Crystal  Case  Method  N↑ − N↓ in the atom's Voronoi cell [electrons]  PAW-sphere s spin population of the atom [electrons]  Nd↑ − Nd↓ in the atom's PAW sphere [electrons]
m-hafnium(IV) oxide  (N_O + Ta_Hf) complex, charge -1, spin 1/2, on the O site with 4 Hf at a mean 2.20 Å, about C1 symmetry, nucleus: Hf with 6 O at 2.05 to 2.26 Å and 1 N at 2.12 Å, 3.34 Å from the atom with the most spin  HSE06  0.011  0.001  0.011